## Ga₂Al₄O₉ (C2/m)
r2SCAN results
ε∞ (r2SCAN): 3.21

## TlGa2(BO3)3 (P-62c)
r2SCAN results
ε∞ (r2SCAN): 3.83

## LiTaWO₆ (R3)
r2SCAN results
ε∞ (r2SCAN): 5.11

## La₃TaS₇ (P6₃)
r2SCAN results
ε∞ (r2SCAN): 6.70

## Hf₁₂O₂₃ (P1)
r2SCAN results
ε∞ (r2SCAN): 4.94

## MgGeTeO6 (P42nm)
r2SCAN results
ε∞ (r2SCAN): 3.87

## Ag₂Ga₂Te₃Se (C2)
r2SCAN results
ε∞ (r2SCAN): 9.43

## Cu3Cd2Zn2Al3Te8Se2 (P1)
r2SCAN results
ε∞ (r2SCAN): 8.00

## LiBiSe₂ (Fd3̄m)
r2SCAN results
ε∞ (r2SCAN): 10.57

## monoclinic WO3 (P21/c)
r2SCAN results
ε∞ (r2SCAN): 5.32
lab value: electronic permittivity = 5 (300 K)

## HfZr₂S₆ (P3̄1m)
r2SCAN results
ε∞ (r2SCAN): 7.95

## ZnBe₃Te₄ (I4̄2m)
r2SCAN results
ε∞ (r2SCAN): 7.15

## GeSeS (C2/c)
r2SCAN results
ε∞ (r2SCAN): 5.47

## Zn₅S₃F₄ (C222₁)
r2SCAN results
ε∞ (r2SCAN): 4.13

## B₃ON₂F (Cc)
r2SCAN results
ε∞ (r2SCAN): 2.88

## cubic perovskite SrGeO₃
r2SCAN results
ε∞ (r2SCAN): 4.30